First-principles data

Compound  Case  Functional  Remark  Result
a-InZnO (In:Zn = 2:1)  O atom (bonded to 3 In; 3.24 Å from the defect) at two interstitial H from a split H2 (charge 0; as one H on metal and a hydroxyl; the metals nearest to either H are Zn at 1.6 Å, Zn at 1.7 Å, In at 2.6 Å, Zn at 2.6 Å and In at 2.6 Å)  HSE06 on r2SCAN geometries  such values missed their lab check; a learned potential made the glass  ¹⁷O QCC (C_Q) 4.98 MHz
a-InGaZnO4 (low density, 5.53 g/cc)  O atom (bonded to 2 In and 1 Zn; 3.62 Å from the defect) at an O vacancy (charge 0; the missing O was bonded to 2 In and 2 Ga; nearest metals Ga at 1.8 Å, In at 1.9 Å, Ga at 2.4 Å, In at 2.6 Å and Ga at 3.4 Å)  DFT-r2SCAN  such values missed their lab check; a learned potential made the glass  ¹⁷O QCC (C_Q) 5.37 MHz; asymmetry parameter of the nuclear quadrupole interaction 0.17